Computed values

r2SCAN run on La2RhIr3P4 (P-4m2) finished: mean Bader atomic volume of lanthanum = 19.1 Å^3, mean Bader atomic volume of rhodium = 16.8 Å^3, mean Bader atomic volume of iridium = 18.8 Å^3, mean Bader atomic volume of phosphorus = 14.8 Å^3
r2SCAN run on CrAlP (I4mm) finished: elastic stiffness constant C11 = 396 GPa, elastic stiffness constant C12 = 72.5 GPa, elastic stiffness constant C13 = 93.6 GPa, elastic stiffness constant C33 = 235 GPa, elastic stiffness constant C44 = 177 GPa, elastic stiffness constant C66 = 171 GPa
r2SCAN run on Ga2Pt2ThLi (P-3m1) finished: DOS(EF) (with SOC) = 0.49 per eV per atom
r2SCAN run on In2Au5Sr (Immm) finished: heat of formation = -0.43 eV/atom
r2SCAN run on Nb3ScCa4N8 (R-3m) finished: modulus of rigidity = 145 GPa, Young's modulus (Y) = 349 GPa, Poisson's ratio = 0.20, mass per unit volume = 5.05 g/cc, hydrostatic bulk modulus = 193 GPa, universal anisotropy = 0.04
r²SCAN shifted to the HSE06 gap run on Cu2HgS (I-42d) finished: zero-frequency electronic refractive index = 3.23, electronic contribution to the dielectric constant = 10.5, real refractive index (589 nm) = 4.06, birefringence Δn at long wavelengths = 0.007, refractive-index anisotropy at 589 nm = 0.266, direct absorption onset at α = 1 μm⁻¹ = 1.40 eV
r²SCAN + SOC run on Bi2RaO6 (P-31m) finished: valence-band spin-splitting energy = 0.00 meV, valence-band spin-splitting constant = 0.00 eV Å, SOC-induced conduction-band spin splitting = 0.00 meV, spin-splitting strength α in the conduction band = 0.00 eV Å
r²SCAN+rVV10 run on Tl2BaCeCl8 (Pmmm) finished: density-of-states mass of conduction electrons = 20 m_e, NC (300 K) = 2.2e+21 cm^-3, energy separation between the two lowest conduction bands = 0.00 eV, mh* = 1.1 m_e, mdh* = 1.1 m_e, effective density of states at the valence band edge at 300 K = 2.9e+19 cm^-3